First-principles data

## MgZn₂Sb₂ in P3̄m1
PET-OMat-S (machine-learned potential) results
volume: 24.2 Å3/atom

## Sc₂AlTl in Fm3̄m
DFT-r2SCAN results
volume: 21.3 Å3/atom